Simulation summary

## carbon substituted for oxygen near the interface of amorphous Al2O3 with the (001) face of bixbyite In2O3, 6.2 Å into the bixbyite In2O3 from interface 1
HSE06 results
remark: one site in one model; a nearby site is lower; a lower state of another sort isn't counted; includes a wider rearrangement of the stack; an unsure charge correction; its depth differs with its charge; this method missed its lab check
position of the +6/+4 defect level above the bixbyite In2O3 valence band maximum: 2.45 eV